Calculated properties

crystal  space group  functional  remark  mixing energy relative to K2PbMo2O8 and K2PbW2O8 in the R-3m structure [meV per atom]
K2PbMoWO8  R3m  vdW-DF  doubtful: it includes the strain energy of another functional's geometry  0.415